DFT results

PBEsol predicts that orthorhombic Ru$_5$Nb$_2$Ta(100) surface (space group Pbam, No. 55) (8.1 Å film) has a density of states within about 0.2 eV of the Fermi level of 0.880 states/eV per atom. r²SCAN gives a (001)-oriented slab of RhTi (about 8 Å thick, with Ir for the outermost Rh) a density of states within about 0.2 eV of the Fermi level of 0.694 states/eV per atom. HSE06 predicts that a (11-20) film of TiZnGa (about 8 Å thick, with In for the outermost Ga) has a density of states within about 0.2 eV of the Fermi level of 0.387 states/eV per atom. PBEsol predicts that trigonal Ti$_2$TaSiC$_4$(11$\bar{2}$0) surface (space group P3m1, No. 156) (6.5 Å film) has a density of states within about 0.2 eV of the Fermi level of 0.274 states/eV per atom. PBEsol predicts that tetragonal InCo$_2$Ti$_2$ (space group P4/mbm, No. 127) has a density of states within about 0.2 eV of the Fermi level of 0.795 states/eV per atom, a shear modulus (Hill average) of 65.96 GPa, a Young's modulus (Hill average) of 174.1 GPa, an elastic constant C11 of 244.7 GPa, an elastic constant C12 of 125.2 GPa and an elastic constant C13 of 112.4 GPa. HSE06 gives the (100) surface of TaTi2Si3 (space group P2/m) (5.6 Å film) a density of states within about 0.2 eV of the Fermi level of 0.484 states/eV per atom. PBEsol predicts that tetragonal CoFeSrSi$_2$(100) surface (space group I$\bar{4}$m2, No. 119) (7.9 Å film) has a density of states within about 0.2 eV of the Fermi level of 0.715 states/eV per atom, a spin polarisation near the Fermi level of -15.61 % and a largest spin moment on one atom of 1.667 μB. rev-vdW-DF2 predicts that trigonal AgCo (space group P3m1, No. 156) has a density of states within about 0.2 eV of the Fermi level of 0.622 states/eV per atom, a mean Fermi velocity of 4.495 10⁵ m/s, a spin polarisation near the Fermi level of -51.45 % and a largest spin moment on one atom of 1.729 μB. r2SCAN+D3(BJ) gives trigonal Ru$_3$Nb$_2$Ti (space group P$\bar{3}$m1, No. 164) a density of states within about 0.2 eV of the Fermi level of 1.220 states/eV per atom. LDA predicts that cubic Fe$_3$W (space group Pm$\bar{3}$m, No. 221) has a density of states within about 0.2 eV of the Fermi level of 1.364 states/eV per atom, a mean Fermi velocity of 2.794 10⁵ m/s, a largest spin moment on one atom of 0.000 μB and a spin polarisation near the Fermi level of -33.35 %. PBEsol gives the (110) surface of Sc6S5 (space group C2/m) (5.2 Å film) a density of states within about 0.2 eV of the Fermi level of 0.929 states/eV per atom. vdW-DF predicts that the (100) surface of Zr2Ni2Sn (space group P42/mnm) (14.0 Å film) has a density of states within about 0.2 eV of the Fermi level of 0.719 states/eV per atom. r2SCAN+rVV10 predicts that cubic CuNiScMg(110) surface (space group F$\bar{4}$3m, No. 216) (8.8 Å film) has a density of states within about 0.2 eV of the Fermi level of 0.643 states/eV per atom. r²SCAN predicts that orthorhombic LaSr$_2$F$_8$(001) surface (space group Immm, No. 71) (12.1 Å film) has a density of states within about 0.2 eV of the Fermi level of 0.730 states/eV per atom. r2SCAN+SOC gives the (111) surface of TaH2 (space group Fm-3m) (15.6 Å film) a density of states within about 0.2 eV of the Fermi level of 0.363 states/eV per atom. PBEsol predicts that monoclinic AgTeSe$_4$(010) surface (space group P2/c, No. 13) (7.9 Å film) has a density of states within about 0.2 eV of the Fermi level of 0.413 states/eV per atom. HSE06 predicts that rhombohedral Cu$_6$Pt (space group R$\bar{3}$, No. 148) has a density of states within about 0.2 eV of the Fermi level of 0.225 states/eV per atom. BEEF-vdW gives monoclinic Al$_3$Cu$_2$Sr$_4$(110) surface (space group C2/m, No. 12) (11.7 Å film) a density of states within about 0.2 eV of the Fermi level of 0.697 states/eV per atom. HSE06 gives a (110)-oriented slab of Ni$_2$W (about 11 Å thick ({111} on the underlying cubic axes)) a density of states within about 0.2 eV of the Fermi level of 0.444 states/eV per atom. r2SCAN+rVV10 predicts that orthorhombic Pt$_2$Mo(001) surface (space group Immm, No. 71) (16.5 Å film) has a density of states within about 0.2 eV of the Fermi level of 0.766 states/eV per atom. r2SCAN+SOC gives hexagonal Pd$_4$LaCaGe$_2$(11$\bar{2}$0) surface (space group P$\bar{6}$m2, No. 187) (10.9 Å film) a density of states within about 0.2 eV of the Fermi level of 0.605 states/eV per atom. HSE06 predicts that rhombohedral Ru$_3$V$_2$Ge$_2$(11$\bar{2}$0) surface (space group R3m, No. 160) (6.2 Å film) has a density of states within about 0.2 eV of the Fermi level of 0.246 states/eV per atom. HSE06 gives orthorhombic Cu$_2$NiSc$_3$(010) surface (space group Cmmm, No. 65) (6.7 Å film) a density of states within about 0.2 eV of the Fermi level of 0.551 states/eV per atom. HSEsol predicts that tetragonal IrV$_8$(100) surface (space group I4/mmm, No. 139) (17.8 Å film) has a density of states within about 0.2 eV of the Fermi level of 0.731 states/eV per atom. HSE06 predicts that fluorite protactinium(IV) oxide(110) surface (5.7 Å film) has a density of states within about 0.2 eV of the Fermi level of 0.594 states/eV per atom. r²SCAN gives rhombohedral AgBa$_2$Si(11$\bar{2}$0) surface (space group R3m, No. 160) (9.1 Å film) a density of states within about 0.2 eV of the Fermi level of 0.619 states/eV per atom. r²SCAN gives the (10-10) surface of La3RhIn3Sn2 (space group P-62m) (6.6 Å film) a density of states within about 0.2 eV of the Fermi level of 0.654 states/eV per atom. r²SCAN gives tetragonal AlZnPdRh(110) surface (space group P4mm, No. 99) (10.7 Å film) a density of states within about 0.2 eV of the Fermi level of 0.316 states/eV per atom. rev-vdW-DF2 predicts that a sheet of In2SSeTe (space group Cm) (1 layer) has a density of states within about 0.2 eV of the Fermi level of 0.135 states/eV per atom. HISS predicts that orthorhombic Ta$_2$CN (space group Cmc2$_1$, No. 36) has a density of states within about 0.2 eV of the Fermi level of 0.429 states/eV per atom. vdW-DF3-opt2 predicts that tetragonal Rh$_2$TaMg (space group I4/mmm, No. 139) has a density of states within about 0.2 eV of the Fermi level of 0.392 states/eV per atom and a mean Fermi velocity of 5.095 10⁵ m/s. HSE06 gives monoclinic PtV$_3$N(100) surface (space group C2/m, No. 12) (17.6 Å film) a density of states within about 0.2 eV of the Fermi level of 0.529 states/eV per atom.